DFT results

N3 Sc2 Zr2 [C2/m], neutral vacant nitrogen site, in the nitrogen-rich limit by DFT (r2SCAN) -> formation energy 4.33 eV
HfNbSn [I4/mmm] by r2SCAN, harmonic -> lowest optical phonon at Γ (negative if imaginary) by r2SCAN 69 cm⁻¹, highest phonon at Γ without the LO shift by r2SCAN 244 cm⁻¹, lowest phonon among the waves that double the cell (negative if imaginary) by r2SCAN -42 cm⁻¹, most imaginary phonon (negative, or 0 if there is none) by r2SCAN -42 cm⁻¹, top of the phonon spectrum by r2SCAN 252 cm⁻¹
Al1 Cd1 S1 Sb1 [R3m] by hybrid DFT (HSE06) -> computed band gap 1.02 eV
hexagonal La2O3 [P-3m1], (01-11) surface by the study of adsorption in HSE06+D4 (starting from r2SCAN's structures) -> adsorption energy of F by HSE06+D4 0.479 eV
Bi3 Sb1 Te6(0001) slab [R3m] by r2SCAN+rVV10 -> surface energy 0.16 J/m²
W3B2 [P4/mbm] by DFT (r2SCAN) -> formation energy -0.28 eV per atom
Cu1 F6 Ta1 [R-3] by r2SCAN+rVV10 -> formation energy -2.92 eV per atom
Ge1 O4 Zr1(201) slab [P-421m] by DFT (r2SCAN) -> surface energy 0.94 J/m²
Ba3 In4 Ir4(321) slab [I-43m] by DFT (r2SCAN) -> surface energy 0.89 J/m²
Hf3 Na2 Te6(130) slab [C2/m] by r2SCAN+rVV10 -> surface energy 0.49 J/m²
Ag2HgSiTeSe3 [Cm] by hybrid DFT (HSE06) -> computed band gap 0.81 eV
Ba2 Ni1 O6 Re1 [Fm-3m] by DFT (r2SCAN) -> density 7.85 g/cm³, energy above competing phases 31 meV/atom, cohesive energy 5.64 eV/atom, states at Fermi level 0.50 per eV per atom
TbNi9In2 [P4/mbm] by DFT (r2SCAN) -> density 9.49 g/cm³, energy above competing phases 6 meV/atom, states at Fermi level 0.75 per eV per atom
Bi8 Ge7 Hg1 Se20 [P3m1] by r2SCAN+rVV10 -> computed band gap 0.63 eV
Ho1 I1 Te1(001) slab [Pmmn] by r2SCAN+rVV10 -> surface energy 0.12 J/m²
Hf2(CN2)N2 [P-3m1], Pt on Hf's site by the study of a defect (r2SCAN, against HSE06's band edges) -> defect's formation energy in mid-gap, under the growth that favours it 4.26 eV
As1 Pd1 Zr1 [Pmmn] by DFT (r2SCAN) -> density 8.75 g/cm³, energy above competing phases 37 meV/atom, cohesive energy 5.21 eV/atom, states at Fermi level 0.37 per eV per atom
O9 Ti2 V4 [P-3c1] by r2SCAN+U -> magnetic moment 0.00 μB per atom
Be1 Hg4 Se5 [I-4], hydrogen interstitial by r2SCAN+rVV10 (remark: may include the filling of a band) -> binding energy of one added H atom -1.06 eV
Mo1 O6 Sc2(110) slab [P42/mnm] by DFT (r2SCAN) -> surface energy 0.79 J/m²
wurtzite GaN [P63mc] by evGW0 from r2SCAN -> least direct gap by evGW0 3.69 eV; vs lab value: band gap 3.39 eV (2H, 300 K)
O10 Ra4 Zr3 [I4/mmm] by hybrid DFT (HSE06) -> computed least direct gap 4.82 eV, computed band gap with spin-orbit coupling 4.66 eV
Ir5 Nb3 [Amm2] by DFT (r2SCAN) -> magnetic moment 0.00 μB per atom
1T-ZrS2, element: S by DFT (r2SCAN) -> energy of a vacancy of S in a face 3.55 eV